Computed values

PBEsol ΔSCF on r2SCAN+rVV10 geometries gives a surface Ru atom (bonded to 9 Ru, and to 2 C of the adsorbate; 0.1 Å above the adsorbate-free surface's top heavy atom) beside intact adsorbed C2H4 on clean Ru(0001) surface (surface coverage 0.99 nm⁻²) a Ru 3d5/2 BE (vs. EF, one-point calibration to experiment) of 279.88 eV and a Ru 3d5/2 binding energy shift relative to the substrate peak of -0.11 eV.